DFT results

With r2SCAN meta-GGA, we obtain for a neutral missing yttrium atom in YWN<sub>3</sub> (R3c) (40-atom cell) a mean outward NN displacement Δr around the defect of 0.128 Å and a maximum host-atom displacement of 0.145 Å.
Calculations on a neutral Rh vacancy (site 1 of 3) in Y4Rh3Pt (P4/mmm) (32-atom cell) with r2SCAN meta-GGA yield a mean outward NN displacement Δr around the defect of -0.006 Å and a maximum host-atom displacement of 0.014 Å.